{"formula": "WAlN2", "sg": "R-3m", "xc": "PET-MAD-S 1.6 (machine-learned potential)", "isotropic shear modulus μ (Hill approximation) [GPa]": 238.2, "VRH Young's modulus [GPa]": 575.8, "stiffness matrix element C11 [GPa]": 610.9, "stiffness matrix element C12 [GPa]": 197.5, "stiffness matrix element C13 [GPa]": 156.8, "stiffness matrix element C33 [GPa]": 723.2}
{"formula": "Pb2OS", "sg": "P-4m2", "xc": "rVV10", "E_form [eV per atom]": -0.62}